Calculated properties

compound  symmetry  system  theory  mean distance from the Cd site to its 4 nearest neighbours [Å]
CdCu2SnTe3Se  Cm  -  r2SCAN meta-GGA  2.796
cadmium thiogallate (CdGa2S4)  I-4, no. 82  on the lattice of CoGa2S4  r2SCAN meta-GGA  2.476
Ca3Cd2P4  C2/m, no. 12  -  r2SCAN meta-GGA  2.633
Cu2CdIn2Se3S2  Cm, no. 8  -  r2SCAN meta-GGA  2.624
Mg2CdS3  Cc, no. 9  -  r2SCAN meta-GGA  2.546
BeCd3SeTe3  Cm, no. 8  -  r2SCAN meta-GGA  2.778
Ba2CdO3  C2/c, no. 15  -  r2SCAN meta-GGA  2.183
Sr2CdSn3  Cm, no. 8  -  DFT (PBEsol)  2.948
ordered CdS0.75Se0.25  Cm, no. 8  -  r2SCAN meta-GGA  2.574